DFT-r2SCAN run on diffusion of the pair of substitutional Si and a vacancy on Al sites along the Σ5 (310)[001] symmetric tilt grain boundary in θ-CuAl2 (remark: not checked against measurements) finished: segregation energy relative to the same defect in bulk CuAl2 (negative = favourable) = -1.01 eV
RPBE run on diffusion of the Cu vacancy along the coincidence interface of Al-terminated θ-CuAl2(001) with N-terminated WC-type TaN(0001), matched at 3:15 surface cells, rotated by 15°, TaN strained by 0.1% and -3.7% (remark: the same calculation in r2SCAN missed its lab check; an idealized interface) finished: segregation energy relative to the same defect in bulk CuAl2 (negative = favourable) = -0.55 eV